r²SCAN+rVV10 predicts that hafnium nitride iodide (R-3m, rhombohedral) has an enthalpy of formation of -1.6 eV/atom. DFT-r2SCAN gives lanthanum chromite (R-3c, rhombohedral) a magnetization M of 0.0 Bohr magnetons per atom.